Calculated properties

Compound	Symmetry	Case	Method	Remark	Result
HfZrO4	Pc	C on O's site next to Sr on Hf's site, polar orthorhombic phase, Hf and Zr in alternate (001) planes, charge -2, at a 4-fold site of O, C1 symmetry	r2SCAN meta-GGA	-	bond length C-O (at the defect) 1.565 Å; net spin moment 0 μB
splitting of RuCl2(CO)* into RuCl2* + CO* on the mixed aluminum/ruthenium-terminated RuAl(110) surface	-	-	harmonic transition-state theory on rev-vdW-DF2	this method missed its lab check on barriers; the saddle has no imaginary mode on a rigid slab; the saddle is mainly another motion than the bond's breaking	log10 of the forward rate constant in s⁻¹ (200 °C) 9.2; log10 of the forward rate constant in s⁻¹ (300 °C) 9.8; log10 of the forward rate constant in s⁻¹ (400 °C) 10.3; log10 of the backward rate constant in s⁻¹ (300 °C, per site at unit coverages) 7.2
isolated Ir adatom on Au(111) under 3% biaxial compressive strain	-	-	RPBE	not checked against measurements; functionals disagree on its spin	hopping diffusion barrier in the easiest direction 0.193 eV; barrier for exchange with a surface atom 0.428 eV
monoclinic hafnia	-	missing O atom paired with a Sr dopant on a Hf site, O site type: 3 × Hf at mean 2.08 Å, spin polarization 0 μB at q = +2 and 1 μB at q = +1, metastable minimum used for q = +2	r2SCAN meta-GGA	may be a broken-symmetry spin state; one charge is never the lowest (negative U); one charge would lose its carrier to a band; such values missed their lab check	relaxation energy (charge +1, from the geometry of charge +2) 0.40 eV
In-Ga-O in the amorphous phase (In:Ga at. ratio 1:5)	-	O atom (neighbours Ga at 1.84 Å (which has 4 O), Ga at 1.89 Å (4 O), In at 2.20 Å (5 O); 2.44 Å from the defect) at an O vacancy (charge +2; the missing O was bonded to 3 Ga; nearest metals Ga at 2.1 Å, Ga at 2.6 Å, Ga at 2.7 Å, Ga at 3.1 Å and Ga at 3.4 Å), 1 eV broadening, energies calibrated against the measured ZnO peak	r²SCAN with half a core hole	such values missed their lab check; a learned potential made the glass; includes a lasting rearrangement of the glass	onset of the O K-edge absorption (where the cross-section reaches 0.25 Mb) 532.59 eV; centroid of the O K-edge absorption (over 528 to 548 eV) 538.80 eV; peak energy of the O K-edge absorption (1st of 4 peaks) 534.6 eV; peak energy of the O K-edge absorption (2nd of 4 peaks) 536.9 eV; peak energy of the O K-edge absorption (3rd of 4 peaks) 540.5 eV; peak energy of the O K-edge absorption (4th of 4 peaks) 546.8 eV
W (tungsten)	Im-3m	freestanding 1.12 nm (110) film, 5-atomic-layer slab, ordered Cl adsorption on the top side at a coverage of 7 × 10¹⁴ atoms/cm², conduction along [001] at 300 K	PBEsol + non-self-consistent spin-orbit coupling on rescaled r²SCAN geometries	not checked against measurements; the adsorbed atoms are so close that they probably repel and overlap	ballistic conductance per width (Fermi level shifted by -0.2 eV) 11.2 G₀/nm; ballistic conductance per width (Fermi level shifted by -0.1 eV) 11.2 G₀/nm; ballistic conductance per width (Fermi level shifted by +0.1 eV) 11.9 G₀/nm; ballistic conductance per width (Fermi level shifted by +0.2 eV) 12.9 G₀/nm
Co_3 cluster on β-Si3N4(10-10) with 4.5 NH2 and 4.5 NH groups per nm²	-	most stable three-dimensional or standing geometry	r²SCAN+rVV10	an atom lies within the surface	shortest Co-Co distance within the cluster 2.21 Å; shortest distance to a surface N atom 2.06 Å; net Bader charge on the cluster 0.06 e; net Hirshfeld spin moment on the cluster 5.2 μB; adhesion energy against the free cluster frozen in this shape (positive if bound) 2.59 eV
wurtzite Al0.67Sc0.33N alloyed with Y at 16.7% of the cation sites	-	(0001) film, 0% biaxial strain, one Al24Sc16Y8N48 SQS, lowest-barrier unconstrained switching path found, 48 f.u.	GGA-PBEsol	not checked against measurements	switching barrier 40.9 meV per formula unit